Computed values

At the optB88-vdW level, brownmillerite Sr2In2O5 (remark: doubtful) shows a hole mass (harmonic mean over directions) of 0.788 m_e. According to PBE, zinc-blende HfC has a calculated band gap of 0.29 eV.